Calculated properties

Crystal & Case & Functional & Remark & Result \\
\hline
gaseous PhCN & name: benzonitrile & r²SCAN-D4//ωB97X-D3(BJ) & - & adiabatic ionization energy 9.37 eV \\
a-Al2O3 (7.2 OH/nm²) & full inhibitor layer of iodoethane (bound by EtI + H* → C2H5* + HI), inhibitor coverage 4.5 nm⁻² (molecules), 1.11 nm² cell & HSE06-D3(BJ)//r²SCAN+rVV10 & r2SCAN+rVV10 missed its lab check on layers' densities and losses; one patch of a glass that a learned potential made; the full layer is unfavourable at 200 °C and 100 Pa; the slab has a lower form & mean reaction energy per molecule 0.33 eV; reaction energy of putting back the most weakly held molecule 0.36 eV \\
amorphous InGaZnO4 (cooled at 3 K/ps) & O atom (bonded to 1 Ga and 3 Zn; 2.88 Å from the defect) at an O vacancy holding one H (charge +1; as H on metal; the missing O was bonded to 1 Ga and 2 Zn; nearest metals Ga at 1.5 Å, Zn at 2.0 Å, Zn at 2.6 Å, Ga at 2.9 Å and Ga at 2.9 Å) & r2SCAN & such values missed their lab check; a learned potential made the glass; includes a lasting rearrangement of the glass & quadrupole coupling C_Q of ¹⁷O 2.65 MHz; field-gradient asymmetry η 0.07 \\
interstitial H2 molecule in amorphous In-Ga-Zn oxide (In:Ga:Zn = 1:3:2) & mean across sites adjacent to voids & HSE06 (relaxed in HSE06) + transition-state theory with r²SCAN prefactors & a learned potential made the glass; not checked against measurements & log10 of the lowest-barrier hop's rate per second (charge 0, H2 moves to another place, at 100 °C) -0.9; log10 of the lowest-barrier hop's rate per second (charge 0, H2 moves to another place, at 250 °C) 2.9; log10 of the lowest-barrier hop's rate per second (charge 0, H2 moves to another place, at 400 °C) 5.0 \\
amorphous In-Ga-Zn oxide (In:Ga:Zn = 2:1:1) & O atom (bonded to 2 In and 1 Zn; 3.52 Å from the defect) at an O vacancy (charge 0; the missing O was bonded to 3 In and 1 Zn; nearest metals In at 1.8 Å, In at 2.0 Å, Zn at 2.1 Å, In at 2.6 Å and Ga at 3.3 Å) & HSE06 on r²SCAN geometries & such values missed their lab check; a learned potential made the glass & quadrupole coupling C_Q of ¹⁷O 4.84 MHz \\
aqueous cleavage of the Si-F bond of Si(OSiH3)3-F (a cluster model of fluorinated SiO2) by OH⁻ & associative pathway, 3 additional explicit waters, etchant concentration 1 mol/L & B3LYP-D4/C-PCM & this method missed its lab check; rough, as its top isn't a saddle & Gibbs energy rise at 25 °C (between the two points that set ωB97M-V's barrier) 46.8 kJ/mol \\
gas-phase diatomic InS dissociating to In + S & - & B2GP-PLYP-D3(BJ)//ωB97X-D3(BJ) & not checked against measurements & bond dissociation energy at 0 K 3.04 eV \\
an isolated pair of neutral Ti and Te atoms & lowest electronic state found, spin-unrestricted & scalar-relativistic r²SCAN & - & net number of unpaired spins (0.25 Å apart) 2; net number of unpaired spins (0.3 Å apart) 2; net number of unpaired spins (0.35 Å apart) 0.00; net number of unpaired spins (0.45 Å apart) 2; net number of unpaired spins (0.5 Å apart) 0.00; net number of unpaired spins (0.6 Å apart) 0.00 \\
diamond cubic silicon & Mg_i, spin-polarized, total moment 1 μB at charge state +1 and 0 μB at charge state 0 & HISS & depends on the cell's size; such values missed their lab check & emission width at 0 K (hole capture at charge 0) 0.02 eV \\
pair of bare Mo(110) and, as its reference, amorphous SiO2 with 4.1 OH/nm² & initial uptake of Mo(CO)6 after the inhibitor butylamine (100 Pa; a full layer wherever it stays), precursor partial pressure 10 Pa & transition-state theory on r²SCAN+rVV10 (no better than guessing on published processes) & this method missed its lab check on sticking probabilities; first steps on ideal surfaces, not a film's selectivity; one patch of a glass that a learned potential made; the slab has a lower form; this approach missed its lab check on selectivity & log10 of the uptake rate on Mo(110) over that on SiO2 (150 °C) -28.4 \\
CH2C(CH2)NH on δ-Ni2Si(100), Ni-terminated, in the b < a < c axis setting & - & optB88-vdW//rev-vdW-DF2 & the same calculation in rev-vdW-DF2 missed its lab check & formation energy (against CH4(g), NH3(g) and H2(g)) 2.66 eV \\
substitutional nitrogen impurity (N_O) in amorphous In-Ga-Zn-O of composition In:Ga:Zn = 3:1:2 & O site, d(O–Zn) = 1.93, 1.94 Å and d(O–In) = 2.05 Å in the pristine structure, E_F = E_CBM, chemical potentials from ½N2 and ½O2 & HISS & a learned potential made the glass; not checked against measurements, and a related check on crystals missed; one site in one model & formation energy (charge +1) 6.15 eV; formation energy (charge -1) 4.26 eV \\